Simulation summary

| Compound | Symmetry | System | Functional | Remark | Result |
|---|---|---|---|---|---|
| intermetallic TiCoGa<sub>5</sub> | P4/mmm, no. 123 | - | LDA | - | DOS within ~0.4 eV of E<sub>F</sub> 0.456 states/eV per atom |
| ScTi3N4 | Pm-3m | - | PBEsol | doubtful | DOS within ~0.4 eV of E<sub>F</sub> 0.388 states/eV per atom |
| intermetallic HfFe<sub>2</sub> | Fd-3m, no. 227 | - | PBEsol | - | DOS within ~0.4 eV of E<sub>F</sub> 0.880 states/eV per atom; spin polarization near E<sub>F</sub> -8.34 %; largest local magnetic moment (spin contribution) 1.759 Bohr magnetons |
| TaWN2 | Imm2 | neutral Ta-on-W antisite, 32-atom cell | r2SCAN | - | DOS within ~0.4 eV of E<sub>F</sub> 0.331 states/eV per atom |
| tungsten tantalum telluride WTaTe<sub>4</sub> | P-6m2, no. 187 | Sc<sub>W</sub>, x_Sc = 11.1% | rev-vdW-DF2 | - | DOS within ~0.4 eV of E<sub>F</sub> 0.514 states/eV per atom |
| Hf4ZrTiN6 | Cm | - | PBEsol | - | DOS within ~0.4 eV of E<sub>F</sub> 0.338 states/eV per atom |
| intermetallic LiRhAl<sub>2</sub> | Fm-3m, no. 225 | Ge<sub>Al</sub>, 1 in every 16 substituted | r2SCAN | - | DOS within ~0.4 eV of E<sub>F</sub> 0.344 states/eV per atom |
| TiN | I4/mmm | C substituting for N, under -0.75% of biaxial strain in the (001) plane, 25% C | PBEsol | - | DOS within ~0.4 eV of E<sub>F</sub> 0.335 states/eV per atom |